According to HISS+SOC, In2Ag2TeSe3 (C2, no. 5) has a mean electron mass of 0.11 electron masses.

According to DFT (r2SCAN), Sc3LuS4F4 (I4mm, no. 107) has a mean electron mass of 0.49 electron masses.

At the BEEF-vdW level, Cd3In2GaAs3S3 (Cm) (remark: doubtful: the gap is so narrow that the bands may be inverted) shows a mean electron mass of 0.03 electron masses.

According to DFT (r2SCAN), Mg4ZnSe2Te3 (R3m) has a mean electron mass of 0.21 electron masses.

At the DFT (r2SCAN) level, Bi3YO4Se2 (Amm2, no. 38) (remark: doubtful) shows a mean electron mass of 0.36 electron masses.

At the AK13 level, Al7P5As2 (R3m) shows a mean electron mass of 0.43 electron masses.

According to DFT (r2SCAN), Ag3NbSe4 (P-43m) has a mean electron mass of 1.22 electron masses.

According to AM05, Ga2Na6As3P (Cm, no. 8) has a mean electron mass of 0.11 electron masses.

At the DFT (LDA) level, SnAgSeF (P4/nmm, no. 129) (remark: doubtful) shows a mean electron mass of 0.62 electron masses.

At the DFT-PBEsol level, LiCuAl2Te4 (I-4) shows a mean electron mass of 0.16 electron masses.

According to DFT (r2SCAN), Bi2CdCa2 (Cmc21, no. 36) has a mean electron mass of 0.05 electron masses.

At the DFT (r2SCAN) level, LaAlSeS (Pm) shows a mean electron mass of 0.44 electron masses.

According to MS2, PdScAs (F-43m, no. 216) has a mean electron mass of 0.50 electron masses.

At the DFT (r2SCAN) level, Ga2Au2S3Se (C2, no. 5) shows a mean electron mass of 0.41 electron masses.

At the DFT-PBEsol level, LaSbO4 (I41/a, no. 88) shows a mean electron mass of 0.46 electron masses.

According to DFT (r2SCAN), SnCr2MgO6 (R3, no. 146) has a mean electron mass of 1.64 electron masses.

According to DFT (LDA), Sc2BiSb5S12 (P1) (remark: doubtful) has a mean electron mass of 0.57 electron masses.

At the r2SCAN+D3(BJ) level, GeAlSbSe (P3m1, no. 156) (remark: doubtful) shows a mean electron mass of 0.39 electron masses.

At the DFT (r2SCAN) level, TaGaO4 (Cmmm, no. 65) shows a mean electron mass of 0.66 electron masses.

According to r2SCAN+SOC, ordered Cs0.4Na0.6H (C2/m, no. 12) (remark: doubtful) has a mean electron mass of 0.56 electron masses.

At the r2SCAN+D3(BJ) level, ZrY2O5 (Cmcm, no. 63) shows a mean electron mass of 0.82 electron masses.

According to HISS, AlGa3Sb3As (Cm, no. 8) has a mean electron mass of 0.14 electron masses.

According to TPSS, Cs2AsCl5 (I4mm, no. 107) (remark: doubtful) has a mean electron mass of 2.39 electron masses.

At the HISS level, Li4SnSiS6 (Cm) shows a mean electron mass of 0.76 electron masses.